Simulation summary

At the DFT-r2SCAN level, Si-site vanadium in Fe3Si (space group Fm-3m) (1 of 8 replaced) (remark: doubtful) shows a substitution energy E_sub of 0.40 eV.
At the DFT (LDA) level, Te-site P in AgCd2AlTe4 (space group I-42m) (1 of 16 replaced) (remark: doubtful: it includes the strain energy of another functional's geometry) shows a substitution energy E_sub of 1.20 eV.
According to vdW-DF3-opt1, Sc substituting for Ga (site 2 of 2) in gamma-GaSe (space group R3m) (1 in 14) (remark: doubtful: this method may have relaxed the cell to another structure than the given one) has a substitution energy E_sub of -1.05 eV.
According to PET-OMat-S (machine-learned potential), Ti-site Zr (site 2 of 4) in Ti7CuAl6 (space group P2/m) (1 of 14 replaced) has a substitution energy E_sub of 0.12 eV.
According to DFT-r2SCAN, Sb-site Bi in LaAuSb (space group P63/mmc) (1 of 12 replaced) has a substitution energy E_sub of 0.49 eV.
According to DFT-HSE06, Ga-site Sn in Nb2GaC MAX phase (space group P63/mmc) (1 of 8 replaced) has a substitution energy E_sub of 0.47 eV.
At the DFT-HSE06 level, P-site C in In6PAs2Sb3 (space group P3m1) (1 of 4 replaced) (remark: doubtful: it includes the strain energy of another functional's geometry) shows a substitution energy E_sub of 3.85 eV.
At the TM level, Pt-site Co in Y2PtSi3 (space group P6/mmm) (1 of 4 replaced) shows a substitution energy E_sub of 1.20 eV.
At the DFT-r2SCAN level, Ag-site Pb (next to 5 Ag and 7 Al) in Ag4Al5 (space group C2/m) (1 of 12 replaced) (remark: doubtful) shows a substitution energy E_sub of 1.12 eV.
According to r2SCAN+rVV10, Os-site Mn in OsHCl6 (space group C2/m) (1 of 4 replaced) has a substitution energy E_sub of -1.56 eV.
According to r2SCAN-L, Bi-site Ta in Bi2O2Te (space group I4/mmm) (1 of 10 replaced) (remark: doubtful: it includes the strain energy of another functional's geometry) has a substitution energy E_sub of -0.82 eV.
According to MACE-MPA-0 (machine-learned potential), Ge-site Al (4-fold site) in LiLaGe2 (space group Pnma) (1 of 16 replaced) has a substitution energy E_sub of 0.71 eV.
At the DFT-r2SCAN level, Se substituting for S (site 1 of 4) in Tl3Cu3Ta2S8 (space group P1) (1 in 16) shows a substitution energy E_sub of 0.29 eV.
According to PET-OMat-S (machine-learned potential), Ge-site Si in TiGeO4 (space group P21212) (1 of 8 replaced) has a substitution energy E_sub of -2.60 eV.
According to PBEsol+D3, B-site In in c-BN (1 of 27 replaced) (remark: doubtful: it includes the strain energy of another functional's geometry) has a substitution energy E_sub of 10.62 eV.
According to r2SCAN+SOC, Ti-site Sc (site 1 of 3) in HfTi3C2As2 (space group P3m1) (1 of 12 replaced) (remark: doubtful: it includes the strain energy of another functional's geometry) has a substitution energy E_sub of 0.17 eV.